First-principles data

a single H adatom on monolayer WS2 by rev-vdW-DF2 (remark: not checked against measurements) → adatom adsorption energy E_ads (gas-phase atom as zero, negative if bound) -0.550 eV